Computed values

r²SCAN run on monoclinic beryllium zirconium nitride (BeZrN₂) [Cm, #8] finished: mean atomic volume = 11 Å^3/atom
r2SCAN+U run on rhombohedral aluminum vanadium oxide (Al₃VO₆) [R3̄, #148], (112̄6) surface finished: surface energy γ = 1.8 J m⁻²
r²SCAN run on tetragonal Sr₁₅LaCr₁₅TaO₆₄ [P4̄, #81] finished: magnetization M = 0.0 Bohr magnetons per atom
r²SCAN run on monoclinic CaLa₇Bi₇TeO₃₂ [P2, #3] finished: magnetization M = 0.0 Bohr magnetons per atom